Computed values

copper(II) chromate (CuCrO₄) [Cmcm] was studied in r2SCAN, where its spin polarisation of a current along its best direction equals 0.0 %, its largest altermagnetic splitting equals 0.00 eV, its mean altermagnetic splitting equals 0.000 eV and its lead of the best altermagnetic order over the best other equals -1.9 meV per magnetic atom.
Within r2SCAN, Fe₂Co₂RhIr₃ [P4/mmm] is found to have a calculated band gap of 0.00 eV.
Within r²SCAN+rVV10, half-Heusler LiCaAs is found to have a volume of 24.3 Å³/atom.
Sr₂ZnO₂I₂ [P-3m1] was studied in r²SCAN+rVV10, where its calculated band gap equals 0.99 eV.
NaV₃Se₄ [C2/m] was studied in r2SCAN, where its energy of formation equals -1.07 eV/atom.
HoV₂B₆ [P6/mmm] was studied in PBE, where its bulk modulus equals 237 GPa.
Within r2SCAN, Cd₂(CO₃)(SeO₃) [P2₁/m] is found to have a net moment of 0.00 μB/atom.
Within r²SCAN+rVV10, rubidium lead bromide (RbPbBr₃) [Pna2₁] is found to have a density of 4.84 g/cm³ and a cohesive energy of 3.08 eV/atom.